DFT results

- Rh3Se8 (R-3, rhombohedral), r2SCAN structure: HSE06 + Boltzmann transport with a constant mean free path (remark: the same calculation in r2SCAN missed its lab check; so anisotropic that a polycrystal's value can lie far from the mean) apparent carrier density from the size of the mean Hall coefficient at 295 K 0.391 ×10²² cm⁻³, Hall mobility at 295 K per nm of mean free path 4.09 cm²/(V s)
- amorphous In-Ga-Zn oxide (In:Ga:Zn = 4:2:3), O atom (neighbours Ga at 1.81 Å (which has 4 O), Ga at 1.87 Å (4 O), Ga at 1.91 Å (4 O); 2.42 Å from the defect) at an O vacancy (charge +2; the missing O was bonded to 2 In and 2 Ga; nearest metals Ga at 2.3 Å, In at 2.3 Å, Ga at 2.6 Å, In at 2.6 Å and In at 3.4 Å): LAK ΔSCF on r2SCAN geometries (remark: not checked against measurements; a learned potential made the glass; without the cell's charged background, about 0.2 eV higher per unit of positive charge) core-level O 1s binding-energy shift (relative to its element's mean in the defect-free film) 1.52 eV
- aqueous [VO2Cl(OH)]⁻, tetrahedral, singlet: B3LYP-D4/C-PCM with 12 explicit outer waters mean bond length from V to Cl 2.239 Å, mean bond length from V to oxo 1.627 Å, mean bond length from V to hydroxide 1.791 Å, number of hydrogen bonds donated to the outer waters 1, number of hydrogen bonds accepted from the outer waters 6
- amorphous InGaZnO4, O atom (bonded to 1 In, 2 Ga and 1 Zn; 2.36 Å from the defect) at interstitial H (charge +1; as a hydroxyl; nearest metals In at 2.3 Å, Ga at 2.4 Å, In at 2.5 Å, Ga at 2.6 Å and Ga at 2.9 Å): LAK on r2SCAN geometries (remark: such values missed their lab check; a learned potential made the glass; the sign means little, as η is near 1) quadrupole coupling C_Q of ¹⁷O -2.33 MHz
- gaseous GeHFCl2, name: dichlorofluorogermane: ωB97M-V//ωB97X-D3(BJ) Cl 3p share of the orbital emptied by vertical ionization 99 %, root-mean-square radius of the orbital emptied by vertical ionization 2.0 Å
- the aqueous equilibrium [TaO(OH)3(H2O)2] + C4H7NO4 ⇌ [Ta(C4H5NO4)(OH)3] + 3 H2O, ligand, in any protonation state: iminodiacetate: LC-ωPBE-D3(BJ)/SMD//B3LYP-D4 with no outer waters (remark: not checked against measurements, and ωB97M-V/SMD's mean absolute error on binding constants is 8.1 log units) log10 of the equilibrium constant at 25 °C 15.9
- anatase (titanium dioxide), O-site F: r2SCAN Bader charge of the F atom (defect charge +1) -0.78 e
- the gas-phase dissociative electron attachment e⁻ + Zr(OMe)4(NH3) → Zr(OMe)3(NH3)⁻ + OCH3: PBE0-D3(BJ)//ωB97X-D3(BJ) (remark: not checked against measurements) thermochemical threshold energy at 0 K 4.43 eV
- Si(110) covered with hydrogen except at the reacting site, band of the bend of SiH bonded to three Si (2 modes per cell) at the reacting site after the step SiH3* → SiH* + H2(g) (at two bonded surface atoms (Si-SiH3 and Si-H)), 1.3 nm² cell: r2SCAN+rVV10 (remark: not checked against measurements; this method's intensities are noisy on Si and Ge, and weak ones by twofold or more; the product may have lower forms) infrared intensity (per cell, field normal to the surface) 2.8 km/mol
- amorphous In2O3, O atom (bonded to 4 In at 2.06 to 2.52 Å), defect-free, quenched sample 4: r2SCAN (remark: such values missed their lab check; a learned potential made the glass; the sign means little, as η is near 1) quadrupole coupling C_Q of ¹⁷O 3.37 MHz, field-gradient asymmetry η 0.93
- the gas-phase ion-pair formation e⁻ + AlH3(NH3) → AlH3⁻ + NH3⁺ + e⁻: B2GP-PLYP-D3(BJ)//ωB97X-D3(BJ) (remark: not checked against measurements) thermochemical threshold energy at 0 K 10.89 eV
- 3C-SiC (F-43m), Be on Si's site, charge -2, no free-carrier scattering, 1e20 defects/cm³: r2SCAN + T-matrix and Boltzmann transport (remark: this method missed its lab check on dopants that give free carriers; the defect's scattering is probably a little low; the change in the bonds probably reaches beyond the atoms calculated) lattice thermal conductivity at 300 K (with only the defect's force-constant change) 347 W/(m K)
- bare Rh(111), surface Rh atom (bonded to 9 Rh, and to O of the adsorbate; 0.1 Å above the adsorbate-free surface's top heavy atom; one of 6 alike) beside reacted O3 (split into O (on Rh) and O2 (on Rh)), coverage 1.01 per nm²: RPBE ΔSCF on r2SCAN+rVV10 geometries (remark: other products may be lower) core-level Rh 3d5/2 binding energy (from the Fermi level, calibrated to one measured line) 307.05 eV, core-level Rh 3d5/2 binding-energy shift (relative to the substrate's own line) -0.17 eV
- gaseous WCl3(NH2), name: amidotrichlorotungsten: binary-encounter-Bethe (BEB) theory on Hartree-Fock orbitals with an ωB97M-V threshold (remark: not checked against measurements; Hartree-Fock's electronic state may differ from DFT's) peak total electron-impact ionization cross section 15.8 Å², electron energy at the peak of the ionization cross section 74 eV
- (Ti_MoV_S) pair in suspended monolayer 2H-MoS2: rev-vdW-DF2 (remark: such values missed their lab check) transition level above valence band (+1/0) -0.19 eV, transition level below conduction band (+1/0) 1.92 eV, transition level relative to the vacuum level (+1/0) -6.35 eV, transition level above valence band (0/-1) 0.81 eV, transition level below conduction band (0/-1) 0.92 eV, transition level relative to the vacuum level (0/-1) -5.35 eV
- isolated surface vacancy on fcc-Al(111), in a larger cell of 150 sites, ideal cut: PBEsol (remark: the same calculation in r2SCAN missed its lab check on pure metals' adatoms) migration barrier 0.51 eV